Task: estimate the DFT (LDA) result for SnPbSSe (space group Pmm2, orthorhombic) (-0.75% equibiaxial strain in (001)).
Answer: lowest optical phonon frequency at Γ (imaginary shown as negative) 42.11 cm-1

Task: estimate the revTPSS result for tungsten (W) (space group Fm-3m, cubic) (remark: doubtful: the cell is unstable against strain in DFT).
Answer: elastic modulus C<sub>11</sub> 79.58 GPa, elastic modulus C<sub>12</sub> 422.1 GPa and elastic modulus C<sub>44</sub> -141.4 GPa